{"compound": "tetragonal GeP", "system": "neutral germanium-on-phosphorus antisite, Ge-rich limit, 32-atom supercell", "method": "DFT-HSE06", "remark": "doubtful: it includes the strain energy of another functional's geometry", "E_f [eV]": 0.7}
{"compound": "Hf₂ZrTiS₈", "space_group": "P3m1", "system": "neutral hafnium vacancy defect (site 1 of 2), relative to the pure elements, supercell of 36 atoms", "method": "DFT (LDA)", "remark": "doubtful: it includes the strain energy of another functional's geometry", "E_f [eV]": 7.4}
{"compound": "ScTiIr", "space_group": "P31m", "system": "neutral scandium vacancy defect, relative to the pure elements, supercell of 27 atoms", "method": "PET-OMat-S (machine-learned potential)", "E_f [eV]": 3.0}
{"compound": "Ba₅InAl₅", "space_group": "P-6m2", "system": "neutral barium vacancy defect (5-fold site), relative to the pure elements, supercell of 33 atoms", "method": "DFT-r2SCAN", "E_f [eV]": 1.9}
{"compound": "In2PAs", "space_group": "P3m1", "system": "neutral P vacancy, 36-atom cell, from the pure elements", "method": "DFT-r2SCAN", "remark": "doubtful", "E_f [eV]": 2.7}
{"compound": "LiZrNiIn", "space_group": "F-43m", "system": "neutral zirconium vacancy defect, relative to the pure elements, supercell of 32 atoms", "method": "MACE-MPA-0+D3(BJ) (machine-learned potential)", "E_f [eV]": 1.9}
{"compound": "Ba₂Ti₅O₉", "space_group": "P4/mmm", "system": "neutral oxygen vacancy defect (site 3 of 4), relative to the pure elements, supercell of 32 atoms", "method": "DFT-PBEsol", "E_f [eV]": 5.3}
{"compound": "CaNb₂O₆", "space_group": "C2/m", "system": "neutral oxygen vacancy defect (site 1 of 3), relative to the pure elements, supercell of 36 atoms", "method": "DFT (LDA)", "remark": "doubtful: it includes the strain energy of another functional's geometry", "E_f [eV]": 6.8}
{"compound": "La10Sn4O3", "space_group": "I4/mmm", "system": "neutral La vacancy (site 3 of 4), 34-atom cell, from the pure elements", "method": "optB88-vdW", "remark": "doubtful: it includes the strain energy of another functional's geometry", "E_f [eV]": 2.6}
{"compound": "ZrSn₄S₇Se₃", "space_group": "P3m1", "system": "neutral selenium-on-tin antisite (site 1 of 4), relative to the pure elements, supercell of 45 atoms", "method": "DFT-r2SCAN", "remark": "doubtful: it includes the strain energy of another functional's geometry", "E_f [eV]": 2.6}
{"compound": "Sc₂Se₃", "space_group": "R-3", "system": "neutral scandium vacancy defect (site 2 of 3), Sc-rich limit, 40-atom supercell", "method": "DFT-r2SCAN", "E_f [eV]": 8.0}
{"compound": "NbMo₂ReS₈", "space_group": "Imm2", "system": "neutral niobium self-interstitial, relative to the pure elements, supercell of 24 atoms", "method": "MS0", "remark": "doubtful: it includes the strain energy of another functional's geometry", "E_f [eV]": 0.9}